Computed values

Crystal	Space group	Theory	HSE06 hydrostatic gap deformation potential ∂Eg/∂ln V [eV]	Pressure coefficient of the HSE06 band gap [meV per GPa]
Ba2Mg3ZnP4	P-3m1	HSE06, on LAK's cells	0.57	-9.8
Sr2Mg3ZnP4	P-3m1	HSE06, on LAK's cells	0.47	-7.5